Simulation summary

Calculations on Ba₃La (Fm3̄m) with HSE06 hybrid DFT yield a bulk modulus of 12 GPa.